First-principles data

Tl2RuCl2Br4 (space group C2/m), -2.25% biaxial strain parallel to (010) | PBEsol+DMFT | largest lasting magnetic moment of any d shell in the paramagnetic regime 1.697 Bohr magnetons | largest unscreened (instantaneous) d-shell local moment 2.105 Bohr magnetons
Mn6FeGaN2 (space group Fm-3m) | PBEsol+DMFT | largest lasting magnetic moment of any d shell in the paramagnetic regime 1.678 Bohr magnetons | largest unscreened (instantaneous) d-shell local moment 2.402 Bohr magnetons | QP mass enhancement 2.396
Fe5Ni6Al (space group Immm) | PBEsol+DMFT | largest lasting magnetic moment of any d shell in the paramagnetic regime 2.149 Bohr magnetons | largest unscreened (instantaneous) d-shell local moment 2.535 Bohr magnetons
TaMoCo5Pt (space group P4/mmm) | PBEsol+DMFT | largest lasting magnetic moment of any d shell in the paramagnetic regime 0.307 Bohr magnetons | largest unscreened (instantaneous) d-shell local moment 1.768 Bohr magnetons | QP mass enhancement 1.539
CaRhCl6 (space group R-3), under +1.12% shear between [0001] and [11-20] | PBEsol+DMFT | largest lasting magnetic moment of any d shell in the paramagnetic regime 0.522 Bohr magnetons | largest unscreened (instantaneous) d-shell local moment 1.368 Bohr magnetons | QP mass enhancement 1.532
BaCaRu2O6 (space group Pmn21), at 2.5 GPa | PBEsol+DMFT | largest lasting magnetic moment of any d shell in the paramagnetic regime 1.153 Bohr magnetons | largest unscreened (instantaneous) d-shell local moment 1.834 Bohr magnetons | QP mass enhancement 2.381
TaCo2 (space group Fd-3m), uniaxial strain ε = -1.5% along [111] | PBEsol+DMFT | largest lasting magnetic moment of any d shell in the paramagnetic regime 0.254 Bohr magnetons | largest unscreened (instantaneous) d-shell local moment 1.477 Bohr magnetons | QP mass enhancement 1.365
CoMn (space group P3m1) | PBEsol+DMFT | largest lasting magnetic moment of any d shell in the paramagnetic regime 0.576 Bohr magnetons | largest unscreened (instantaneous) d-shell local moment 2.121 Bohr magnetons | QP mass enhancement 1.678
Ni2AuSn4 (space group R-3m), pressurized to 2.5 GPa | PBEsol+DMFT | largest lasting magnetic moment of any d shell in the paramagnetic regime 0.028 Bohr magnetons | largest unscreened (instantaneous) d-shell local moment 0.947 Bohr magnetons | QP mass enhancement 1.102
Ni2GaS3 (space group Cm), Cm ordering | PBEsol+DMFT | largest lasting magnetic moment of any d shell in the paramagnetic regime 0.327 Bohr magnetons | largest unscreened (instantaneous) d-shell local moment 1.073 Bohr magnetons | QP mass enhancement 1.815
ordered V3Ge0.5Si0.5 (space group Pm-3), pressurized to 6 GPa | PBEsol+DMFT | largest lasting magnetic moment of any d shell in the paramagnetic regime 0.278 Bohr magnetons | largest unscreened (instantaneous) d-shell local moment 1.868 Bohr magnetons | QP mass enhancement 1.301
WRuCu (space group I4mm), -2% biaxial strain in the (110) plane | PBEsol+DMFT | largest lasting magnetic moment of any d shell in the paramagnetic regime 0.226 Bohr magnetons | largest unscreened (instantaneous) d-shell local moment 1.508 Bohr magnetons | QP mass enhancement 1.183